DFT results

Q: What does DFT (r2SCAN) give for NdTlZn in P6₃/mmc?
A: The states at Fermi level with spin-orbit coupling is 0.40 per eV per atom.

Q: What does DFT (r2SCAN) give for CaPd2In4 in Pnma?
A: The mean Bader charge (Ca) is 1.37 e, the mean Bader charge (Pd) is -1.01 e and the mean Bader charge (In) is 0.16 e.

Task: estimate the DFT (r2SCAN) result for C₅Sc₄ in Pbam.
Answer: mean Bader basin volume (Sc) 10.3 Å³ and mean Bader basin volume (C) 14.9 Å³

Q: What does r2SCAN+U give for orthorhombic CrO₃Sm?
A: The bulk modulus is 201 GPa.